Task: estimate the LDA result for Sr2GeO4 (strontium orthogermanate) [I4/mmm, no. 139] (remark: doubtful: it includes the strain energy of another functional's geometry).
Answer: E_f -2.9 eV/atom